Calculated properties

amorphous SiO2 with a surface OH density of 4.1 nm⁻², band of the antisymmetric deformation of CH3 bonded to C (mixed with the scissor of CH2 bonded to C and N; 3 modes per cell) at the reacting site after the step O-H* + (O)2Hf(NEtMe)2* → (O)3Hf(NEtMe)* + HNEtMe (earlier: Hf(NEtMe)4 binds at O-H and loses NEtMe as HNEtMe, then the grafted group loses NEtMe as HNEtMe to another O-H), A_cell = 1.5 nm² by rev-vdW-DF2 (remark: not checked against measurements; one small patch, and a learned potential made the glass; the product may have lower forms) → absolute IR intensity A per cell (E-field perpendicular to the surface) 4.4 km/mol
an O vacancy with added S near the interface of amorphous HfO2 on amorphous SiO2, 1.2 Å into the amorphous HfO2 from interface 1 by DFT-HSE06 (remark: one site in one model; a nearby site is lower; a lower state of another sort isn't counted; a lower structure may be missing; includes a wider rearrangement of the stack; not checked against measurements) → defect passivation reaction energy, orthorhombic S8 chemical-potential reference, exothermic negative, EF at midgap of amorphous HfO2 -0.96 eV, passivation energy, H2S in and H2 out, exothermic < 0, Fermi level at amorphous HfO2 mid-gap -0.54 eV
thermally activated ALD of W on tungsten (110) with a WOCl4 half-cycle followed by the AlH3(N(CH3)3) half-cycle, doses: 10 Pa for 2 s then 100 Pa for 10 s, with 5 s purges by a mean-field microkinetic model on r2SCAN+rVV10//rev-vdW-DF2 (worse than guessing on published processes) (remark: this model missed its lab check; some by-products' volatility is assumed; saturation is unsure, as dense layers rebuild the surface; the cycles deposit an excess of the co-reactant's metal, with solid Al2O3 favoured; the co-reactant alone keeps depositing its own metal; the outcome rests on a by-product's vapour pressure, which is very unsure; the cycles swing, perhaps falsely, and their mean is taken) → net growth per cycle (GPC) of W at 300 °C 0.0094 atoms/nm²
O vacancy with added NH near the GeO2/Ge(001) interface, 0.4 Å from interface 1 on the amorphous GeO2 side by DFT-HSE06 (remark: one site in one model; not checked against measurements) → binding energy with respect to a gas-phase NH radical, positive when bound, with charge q = 0 before and after 4.73 eV, ΔEb (positive if bound) relative to a free NH radical for EF = E_VBM(Ge) 4.73 eV, energy to remove the bound NH as a free radical, with EF at mid-gap of Ge 4.73 eV, binding energy relative to an isolated NH radical (positive if bound), EF at the Ge conduction-band minimum 4.73 eV
V_Al near the Si3N4/Al0.25Ga0.75N interface on the polar faces of Al0.25Ga0.75N, 5.8 Å deep in Al0.25Ga0.75N, measured from interface 1 (metal-polar (0001) face of Al0.25Ga0.75N against Si3N4), 4 N neighbours by DFT-HSE06 (remark: one site in one model; a metastable level; the defect moves or rebonds away from this site; a broken-symmetry spin state; this method missed its lab check) → defect transition level (+2/+1) above EV of Al0.25Ga0.75N 0.82 eV, depth of the (+2/+1) level below the Al0.25Ga0.75N conduction band minimum 2.90 eV, (+2/+1) charge transition level above the VBM of amorphous Si3N4 -0.01 eV, Ec − E(+2/+1), amorphous Si3N4 4.45 eV
Ga on Si's site near the interface of Si3N4 on the polar faces of GaN, 2.8 Å into the amorphous Si3N4 from interface 2, the N face, (000-1), of GaN against Si3N4, at a site bonded to 4 N by DFT-HSE06 (remark: one site in one model; shallow levels aren't counted) → stable charge state at the VBM of GaN 0.00 e, stable defect charge state at EF = EC of GaN -1 e
indium zinc oxide (amorphous, 1 In per 3 Zn), O atom (bonded to 1 In and 3 Zn; 2.87 Å from the defect) at an O vacancy with one H 3.4 Å away (charge -1; as H on metal; the missing O was bonded to 3 In and 1 Zn; the metals nearest to the vacant site are In at 1.7 Å, Zn at 2.0 Å, Zn at 2.2 Å, Zn at 2.7 Å and Zn at 3.0 Å) by DFT-r2SCAN (remark: such values missed their lab check; a learned potential made the glass; it may ionize in a larger cell; metals trap two of the electrons, and in HSE06 such forms are almost never as stable as charge +1) → C_Q(¹⁷O) 0.81 MHz, η (EFG) 0.52
reaction [Ag(H2O)5]⁺ + Br⁻ ⇌ [AgBr(H2O)2] + 3 H2O in aqueous solution by DLPNO-CCSD(T)/CBS//B3LYP-D4 plus ωB97M-V/SMD solvation with no outer waters (remark: the same calculation in ωB97M-V/SMD missed its lab check; the method's mean absolute error on like measurements is 9.5 log units; a structure keeps a stray imaginary mode) → base-10 logarithm of the binding constant K at 25 °C 15.9
bond-breaking step that turns adsorbed SiFCH3 into adsorbed SiCH3 plus fluorine adatom on Co/Si-terminated CoSi2(110) by harmonic transition-state theory on optB88-vdW//rev-vdW-DF2 (remark: the same calculation in rev-vdW-DF2 missed its lab check on barriers) → log10 of the forward rate coefficient in s⁻¹ at 200 °C 5.7, log10 of the forward rate coefficient in s⁻¹ at 300 °C 6.9, log10 of the forward rate coefficient in s⁻¹ at 400 °C 7.7, log10 of the backward rate constant in site⁻¹ s⁻¹ at 300 °C and unit coverages 5.8
SiO2/Si(001) (model 3), O atom (bonded to 2 Si at 1.65 to 1.68 Å with an angle of 129°; 4.0 Å from the defect's centre; 0.1 Å into the Si from the interface) at a Si vacancy (charge -2; 3.4 Å into the Si from the interface) in a stack by r2SCAN ΔSCF on HSE06 geometries (remark: atoms' shifts narrowly missed their lab check; one small model of the interface; includes this model's interface dipole) → oxygen 1s binding energy minus its average over the interior of the amorphous SiO2 lacking the defect -2.39 eV
dissociation of adsorbed SiCl2 into adsorbed SiCl and Cl on the C-covered, Si-terminated Mo3Si(110) surface (8.9 C nm⁻²), lateral cell area: 1.35 nm² by harmonic transition-state theory on RPBE//rev-vdW-DF2 (remark: the saddle has no imaginary mode on a rigid slab; the surface itself rearranges; may include a further rebuilding of the surface; any barrier to entering the layer is left out) → decadic logarithm of the reactive sticking coefficient at 300 °C in the absence of blocking by the layer 0.0
4H-SiC (P63mc), As on Si's site next to S on C's site, in its lowest form at each charge by DFT-HSE06 (remark: the pair may not be bound; its two charges lie on unlike sites or axes; not checked against measurements) → ε(+3/+2) − E_VBM at ΔV/V = -1.5% (hydrostatic) 1.366 eV, ε(+3/+2) − E_VBM at ΔV/V = +1.5% (hydrostatic) 1.302 eV, defect level E(+3/+2) − Ev, (001) biaxial strain of -2% 1.267 eV, defect level E(+3/+2) − Ev, (001) biaxial strain of +2% 1.211 eV, Fermi level above EV at which the stable charge state changes between +3 and +2, for the lowest-energy defect orientation at -1% strain under uniaxial stress along [100] 1.271 eV, Fermi level above EV at which the stable charge state changes between +3 and +2, for the lowest-energy defect orientation at +1% strain under uniaxial stress along [100] 1.295 eV